DFT results

ThSiTe in I4/mmm was studied in r2SCAN+rVV10, where its total magnetic moment per atom equals 0.00 μB per atom.
InTeI in Pmn21 was studied in r2SCAN+rVV10, where its total magnetic moment per atom equals 0.00 μB per atom.
LuNiSi2 in Cmcm was studied in r2SCAN, where its total magnetic moment per atom equals 0.00 μB per atom.
Within r2SCAN, TlSeH in I4/m is found to have a total magnetic moment per atom of 0.00 μB per atom.
Within PBE, CeOsSi in I41md is found to have a total magnetic moment per atom of 0.00 μB per atom.
Within r2SCAN+rVV10, iron(III) oxyhydroxide (FeO(OH)) in R3m is found to have a total magnetic moment per atom of 0.00 μB per atom.
NbCrGe in P-62m was studied in PBE, where its total magnetic moment per atom equals 0.00 μB per atom.
Within PBE, CaYb2Ga2H2 in I4/mmm is found to have a total magnetic moment per atom of 0.00 μB per atom.
Within r2SCAN, alpha-titanium nitride bromide is found to have a total magnetic moment per atom of 0.00 μB per atom.
LiCoAl2 in Fm-3m was studied in r2SCAN, where its total magnetic moment per atom equals 0.00 μB per atom.
Within r2SCAN, LaCo2H6 in Cmmm is found to have a total magnetic moment per atom of 0.00 μB per atom.
HfNb4SnC4 in R3m was studied in PBEsol, where its total magnetic moment per atom equals 0.00 μB per atom.
Within r2SCAN, Be6NbO7(BO3) in P2 is found to have a total magnetic moment per atom of 0.00 μB per atom.
Within r2SCAN+rVV10, AlB5P6O24 in P-4 is found to have a total magnetic moment per atom of 0.00 μB per atom.
Lu2Au3Hg in P4mm was studied in r2SCAN, where its total magnetic moment per atom equals 0.00 μB per atom.
Within r2SCAN, SrPtAl in P4/nmm is found to have a total magnetic moment per atom of 0.00 μB per atom.